First-principles data

revPBE+D3(BJ) predicts that In2Ga2PSb2As [P1] (remark: doubtful: it includes the strain energy of another functional's geometry) has a ΔE_mix vs. C2 In2Ga2PAs3 and C2 In2Ga2PSb3 of 2.674 meV/atom.